First-principles data

| Formula | Symmetry | System | Method | Remark | log10 of the equilibrium association constant K = [XY]/([X][Y]) in dilute solution at 100 °C (pair and free-solute concentrations per host atom) | log10 of the equilibrium association constant K = [XY]/([X][Y]) in dilute solution at 400 °C (pair and free-solute concentrations per host atom) |
|---|---|---|---|---|---|---|
| molybdenum | No. 229 | Cl-N pair (Cl on Mo's site and interstitial N), supercell size: 108 sites | r2SCAN | not checked against measurements; the interaction reaches far, so further shells and periodic images may matter; only an order of magnitude, with no vibrational entropy | 17.2 | 9.3 |
| RuAl | Pm-3m | Ti-H pair (Ti on Al's site and interstitial H), CsCl type structure, 108-site supercell | r2SCAN | not checked against measurements; only an order of magnitude, with no vibrational entropy | 2.6 | 1.8 |
| aluminum | No. 225 | Ti-F pair (Ti on Al's site and F off-centre on a vacant Al site), supercell size: 108 sites | RPBE on rescaled r2SCAN geometries | not checked against measurements; may include binding to the vacancy beside F; the interaction reaches far, so further shells and periodic images may matter; may not be converged with the k-mesh; only an order of magnitude, with no vibrational entropy | 2.0 | 1.6 |
| copper | No. 225 | Si-Ti pair (Si on Cu's site and Ti on Cu's site), supercell size: 108 sites | r2SCAN | not checked against measurements; only an order of magnitude, with no vibrational entropy | 2.3 | 1.9 |
| ruthenium | No. 194 | Al-O pair (Al on Ru's site and interstitial O), supercell size: 96 sites | PBEsol on rescaled r2SCAN geometries | not checked against measurements; only an order of magnitude, with no vibrational entropy | 16.3 | 9.0 |